First-principles data

amorphous indium gallium zinc oxide with an atomic ratio of In:Ga:Zn = 4:2:3, O atom (bonded to 3 In; 1.78 Å from the defect) at interstitial H (charge +1; as a hydroxyl; nearest metals Zn at 2.3 Å, Zn at 2.4 Å, Zn at 2.8 Å, In at 2.9 Å and Zn at 2.9 Å) by r²SCAN (remark: such values missed their lab check; a learned potential made the glass) → quadrupole coupling C_Q of ¹⁷O 2.95 MHz, field-gradient asymmetry η 0.69
clean Rh(111) surface, surface Rh atom (bonded to 9 Rh, and to C of the adsorbate; 0.1 Å above the adsorbate-free surface's top heavy atom; one of 4 alike) beside intact adsorbed dicobalt hexacarbonyl tert-butylacetylene, coverage 1.01 per nm² by PBEsol ΔSCF on r²SCAN+rVV10 geometries (remark: its lab check passed, but had no case like this; at best metastable, as a reacted form is lower) → core-level Rh 3d5/2 binding energy (from the Fermi level, calibrated to one measured line) 307.00 eV, core-level Rh 3d5/2 binding-energy shift (relative to the substrate's own line) -0.22 eV
amorphous InGaZnO4 of low density (5.53 g/cm³), O atom (bonded to 1 In and 2 Ga; 3.92 Å from the defect) at interstitial H (charge -1; as a hydroxyl; nearest metals Zn at 2.4 Å, Zn at 2.4 Å, Ga at 2.5 Å, In at 2.9 Å and Ga at 2.9 Å) by r²SCAN (remark: not checked against measurements; a learned potential made the glass; metals trap two of the electrons, and in HSE06 such forms are almost never as stable as charge +1; includes a lasting rearrangement of the glass; without the cell's charged background, about 0.2 eV higher per unit of positive charge; with the core hole its sign may differ) → initial-state O 1s binding-energy shift (relative to its element's mean in the defect-free film) 0.01 eV, initial-state O 1s binding-energy shift (relative to the same atom without the defect) -0.21 eV
an adlayer of CO on N-terminated ε-TaN(10-11), 1.12 nm² cell by optB88-vdW//rev-vdW-DF2 (remark: not checked against measurements; the surface itself rearranges; at best metastable in rev-vdW-DF2; a forced packing, past saturation) → mean adsorption energy per adsorbate (negative if bound) (15.2 per nm²) -0.50 eV
adsorbed C2H6 on clean InP(110), coverage 0.68 per nm², intact by r²SCAN+rVV10 → deformation energy of the surface 0.00 eV, deformation energy of the adsorbate 0.01 eV, interaction energy of the deformed adsorbate and surface -0.32 eV, nonlocal dispersion term of the adsorption energy -0.16 eV
reaction Ti(N(CH3)2)2(HCl)(NH2)* → Ti(N(CH3)2)2(NH2)* + HCl* on N/Ti-terminated TiN(100) by harmonic transition-state theory on rev-vdW-DF2 (remark: this method missed its lab check on barriers; only an estimate, as no saddle converged; a reactant or product has no intact minimum; further bonds break past the saddle) → log10 of the forward rate constant in s⁻¹ (200 °C) 11.2, log10 of the forward rate constant in s⁻¹ (300 °C) 11.6, log10 of the forward rate constant in s⁻¹ (400 °C) 12.0
(101) surface of α-cristobalite SiO2 bearing 2.4 trimethylsiloxy and 2.4 OH groups per square nanometer, O atom (in CH2O2; bonded to H and C; donating an H bond to O) of reacted HCOOH (turned into C2H5O2 (with CH3 from the slab, on Si)), coverage 0.61 per nm² by r²SCAN+rVV10 (remark: one of several forms of this termination; other products may be lower) → bond length O-H 0.97 Å, bond length O-C 1.40 Å, hydrogen-bond length from H to its acceptor (donated to O) 2.17 Å, height above the adsorbate-free surface's top heavy atom -0.4 Å
amorphous indium gallium zinc oxide with an atomic ratio of In:Ga:Zn = 3:2:1, 24 Ga atoms, defect-free, quenched sample 1 by r²SCAN (remark: such values missed their lab check; a learned potential made the glass) → mean size of the quadrupole coupling C_Q of ⁷¹Ga (over all) 16.9 MHz, mean size of the quadrupole coupling C_Q of ⁷¹Ga (over the 16 bonded to 4 O) 18.1 MHz, mean size of the quadrupole coupling C_Q of ⁷¹Ga (over the 8 bonded to 5 O) 14.4 MHz
hexagonal GaN (P63mc) with Sn substituting for 2.78% of the Ga atoms (1.2×10²¹ cm⁻³), periodic array of neutral dopants, at the undoped r2SCAN lattice by r²SCAN (remark: the same calculation in HSE06 missed its lab check) → change from spin-orbit coupling in the optical effective mass (undoped host with as many electrons in rigid bands) 0.0 %
grain boundary diffusion of As along the Σ5 (310)[001] symmetric tilt grain boundary in fcc Cu by GGA-PBEsol (remark: the same calculation in r2SCAN missed its lab check) → segregation energy from its most stable site in bulk Cu (negative if bound) -0.60 eV
(0001)-oriented α-Al2O3 with a hydroxylated surface (15.3 bridging OH sites/nm²), band of the bend of OH bonded to two Al (the 2nd highest in wavenumber of 3 such; 2 modes per cell) at the reacting site before the step O-H* + SiCl4 → O-SiCl3* + HCl, 1.4 nm² cell by r²SCAN+rVV10 (remark: not checked against measurements; less sure, as it couples to atoms that were held) → infrared intensity (per cell, field normal to the surface) 4.6 km/mol
a free-standing (100) film of 6 cation layers cut from polar orthorhombic (Pca21) ZrO2, polar axis c, at -3% biaxial strain, bare by r²SCAN+rVV10 (remark: the same calculation in HSE06 missed its lab check; the k-mesh can miss a band edge) → ionisation energy (from the bulk band edge, mean of both faces) 7.93 eV